Calculated properties

With RPBE, we obtain for a trivalent carbon defect bonded to three silicon atoms near the interface of SiO<sub>2</sub> on the polar faces of 4H-SiC (0.8 Å into the 4H-SiC from interface 2, the C face, (000-1), of 4H-SiC against SiO2, total charge 0, reaction: C-H + HCl → C-Cl + H2) (remark: one path at one site in one model; an end point may not be fully relaxed; not checked against measurements) a TS energy vs. isolated neutral passivated site + HCl(g) of 7.15 eV and a reaction energy from isolated reactants to isolated products of 2.58 eV.
With HSE06, we obtain for near-interface trivalent silicon (two Si back bonds, one O back bond), SiO<sub>2</sub> on Si(001) (1.2 Å into the Si from interface 1, total charge 0, reaction: Si-H + HCl → Si-Cl + H2) (remark: one path at one site in one model; not checked against measurements) a TS energy vs. isolated neutral passivated site + HCl(g) of 1.65 eV, an E<sub>FS</sub> relative to isolated neutral passivated site + HCl(g) of -0.61 eV and a reaction energy from isolated reactants to isolated products of -0.62 eV.